First-principles data

iron zinc oxide (FeZnO2) in C2/m was studied in DFT (LDA) (remark: not the ground state), where its net magnetic moment μ equals 0.00 μB per atom.